Simulation summary

According to PBEsol, WNbC$_{2}$ (space group Amm2, #38) has a heat of formation of -0.22 eV/atom.
According to r2SCAN+rVV10, PbZn$_{3}$S$_{3}$Te (space group P3m1, #156) has a heat of formation of -0.67 eV/atom.
At the PET-OMat-S (machine-learned potential) level, WTi$_{2}$C$_{3}$ (space group Amm2, #38) shows a heat of formation of -0.17 eV/atom.
According to SevenNet-0 (machine-learned potential), Ca$_{3}$Cd$_{2}$P$_{4}$ (space group C2/m, #12) has a heat of formation of -0.81 eV/atom.
At the PBEsol level, Cu$_{4}$TiTeS$_{3}$ (space group Cm, #8) shows a heat of formation of -0.54 eV/atom.
At the LDA level, zircon-type ScVO$_{4}$ shows a heat of formation of -3.23 eV/atom.
According to PBEsol, Ga4P3Sb (space group Amm2) has a heat of formation of -0.27 eV/atom.
At the MS-PBEl level, Sr$_{2}$In$_{2}$O$_{5}$ (space group C2/m, #12) (remark: doubtful: it includes the strain energy of another functional's geometry) shows a heat of formation of -2.00 eV/atom.
According to HSE06, ZrFeRhGa (space group F-43m) has a heat of formation of -0.53 eV/atom.
At the PET-MAD-S 1.6 (machine-learned potential) level, CsNbCl6 (space group R-3) shows a heat of formation of -1.79 eV/atom.
At the HSE06 level, CaPd3Au2 (space group P6/mmm) (remark: doubtful: it includes the strain energy of another functional's geometry) shows a heat of formation of -0.51 eV/atom.
According to optB88-vdW, MgRhSi (space group P-62m, #189) (remark: doubtful: it includes the strain energy of another functional's geometry) has a heat of formation of -0.47 eV/atom.